First-principles data

[DFT (PBEsol)] orthorhombic intermetallic Mo2CrIr5 (Amm2, orthorhombic), neutral chromium-on-molybdenum antisite defect (CrMo) (next to 2 Cr, 8 Ir and 2 Mo), 32-atom supercell: density of states within about 0.4 eV of the Fermi level = 0.709 states/eV per atom
[DFT (r2SCAN)] orthorhombic CaHNSr (Imma, orthorhombic) (remark: doubtful): hole mass (harmonic mean over directions) = 3.168 m_e
[PET-MAD-S 1.6 (machine-learned potential)] tetragonal intermetallic ScHf2Zr4Ti (P4/mmm, tetragonal), neutral titanium-on-scandium antisite defect (TiSc), supercell size: 32 atoms, reference: pure elements: formation energy = 0.11 eV
[hybrid DFT (HSE06)] cubic intermetallic HfRuCoAl (F-43m, cubic): computed band gap = 0.56 eV
[hybrid DFT (HSE06)] cubic SbSe8V4 (001) surface (F-43m, cubic), 10.2-Å-thick slab: computed band gap = 0.00 eV
[SCAN] tetragonal yttrium indium aluminum nitride Y2In3Al3N8 (P-4, tetragonal), neutral oxygen at an interstitial site (O_i), supercell size: 32 atoms, reference: pure elements (remark: doubtful: it includes the strain energy of another functional's geometry): formation energy = -0.41 eV
[HISS] tetragonal intermetallic Pt3Ag2 (110) surface (I4/mmm, tetragonal), 3.9-Å-thick slab (remark: doubtful: it includes the strain energy of another functional's geometry): surface energy = 1.65 J/m2
[hybrid DFT (HSE06)] tetragonal barium hafnium oxide Ba3Hf2O7 (I4/mmm, tetragonal): computed band gap = 5.16 eV
[DFT (r2SCAN)] rhombohedral intermetallic V4W (0001) surface (R-3m, rhombohedral), 13.0-Å-thick slab: surface energy = 3.11 J/m2
[revTPSS] cubic sodium strontium arsenide NaSrAs (110) surface (F-43m, cubic), 7.6-Å-thick slab: ionization energy = 3.56 eV
[DFT (r2SCAN)] tetragonal GeMoSi (P4/mmm, tetragonal): lattice constant a = 3.262 Å, lattice constant c = 8.009 Å
[HLE17] orthorhombic strontium dioxide (Cmcm, orthorhombic), lanthanum on the strontium site (LaSr), 1/12 substitution: computed widest gap near the Fermi level = 2.135 eV, computed gap between filled and empty levels = 2.135 eV
[vdW-DF-C09] orthorhombic yttrium hafnium oxide Y2HfO5 (001) surface (Cmcm, orthorhombic), 5.4-Å-thick slab (remark: doubtful: it includes the strain energy of another functional's geometry): surface energy = 1.64 J/m2
[DFT (PBEsol)] HfTi3Ga2 (Pmc21): bulk modulus = 127 GPa
[SCAN] tetragonal Ga2MgN4Si (I-42m, tetragonal): computed widest gap near the Fermi level = 3.251 eV, computed gap between filled and empty levels = 3.251 eV
[DFT (LDA)] rhombohedral Al4AsInSb4 (11-20) surface (R3m, rhombohedral), 8.7-Å-thick slab: ionization energy = 5.07 eV
[MS-B86bl] Bi3Te2S (P-3m1), Cd substituting for Bi (next to 3 Bi), 1 in 18 (remark: doubtful: it includes the strain energy of another functional's geometry): substitution energy = 0.89 eV
[DFT (LDA)] Cu2CdSiS2Se2 (C2), Zn substituting for Cd, 1 in 4: computed widest gap near the Fermi level = 0.621 eV, computed gap between filled and empty levels = 0.621 eV
[DFT (r2SCAN)] orthorhombic intermetallic Y2Ir4NiGa3 (C222, orthorhombic), zinc on the gallium site (ZnGa) (4-fold site), 1/9 substitution: lattice constant a = 5.711 Å, lattice constant b = 5.705 Å, lattice constant c = 10.64 Å, mean distance from the doped site to its 4 nearest neighbours = 2.514 Å, change in volume per atom = -0.299 %
[DFT (PBEsol)] trigonal hafnium niobium carbide Hf2NbC3 (P-3m1, trigonal): density of states within about 0.2 eV of the Fermi level = 0.265 states/eV per atom, shear modulus (Hill average) = 206.1 GPa, Young's modulus (Hill average) = 494.0 GPa, elastic constant C11 = 540.9 GPa, elastic constant C12 = 129.9 GPa, elastic constant C13 = 149.9 GPa
[hybrid DFT (HSE06)] monoclinic AsIn5P3Sb (Cm, monoclinic), neutral indium-site vacancy (VIn) (next to 2 As, 1 P and 1 Sb), 30-atom supercell: mean outward shift of the defect site's first shell of neighbours = -0.659 Å, largest shift of a host atom = 2.360 Å
[MS0] hexagonal intermetallic ErCuPb (P6_3mc, hexagonal) (remark: doubtful: it includes the strain energy of another functional's geometry): formation energy = -0.64 eV/atom
[r²SCAN+rVV10] orthorhombic F8Mo3O8W (Imm2, orthorhombic): volume = 12.4 Å³/atom
[DFT (PBEsol)] intermetallic Pd6InBi2, (10-10)-cut slab, approximately 13 Å thick, indexed in the unit cell of the ordered structure: lattice constant a = 3.231 Å, lattice constant b = 7.522 Å, mean distance to the nearest neighbour = 2.697 Å, height between the outermost atoms = 11.07 Å